Computed values

[HSE06] Cu2CdSiSSe3 (space group #8), (010)-oriented surface, film thickness 11.9 Å: calculated energy gap = 2.1 eV
[HISS] In3As2Sb (space group #36), (110)-oriented surface, film thickness 8.6 Å: calculated energy gap = 1.8 eV
[HSE06] CaZrIr2 (space group #123), (110)-oriented surface, film thickness 6.8 Å: calculated energy gap = 0.0 eV
[vdW-DF3-opt2] Zn4SSe2Te (space group R3m), (11-20) surface, 10.0 Å film: calculated energy gap = 1.4 eV
[HSE06] HfZr2TiN4 (space group #12), (010)-oriented surface, film thickness 7.9 Å: calculated energy gap = 0.0 eV
[r2SCAN] LaYAl2 (space group P4/mmm), (110) surface, 20.6 Å film: calculated energy gap = 0.0 eV
[HSE06] Pt2Ni2Cu5Al (space group #5), (100)-oriented surface, film thickness 8.4 Å: calculated energy gap = 0.0 eV
[HISS] ZnReF6 (space group R-3): calculated energy gap = 5.1 eV
[DSH] KBr (space group #160): calculated energy gap = 7.6 eV [observed: KBr (phase not stated): band gap 7.4 eV (from Wannier series limit, n=1 and 2 lines, optical exciton series)]
[HSE06] FeTi2Si2 (space group #12), (010)-oriented surface, film thickness 3.7 Å: calculated energy gap = 0.0 eV
[RS-DDH] Sr2AuAsO6 (space group #12): calculated energy gap = 3.5 eV
[PBEsol] ordered W0.75Mo0.25 (space group #129), (100)-oriented surface, film thickness 6.3 Å: calculated energy gap = 0.0 eV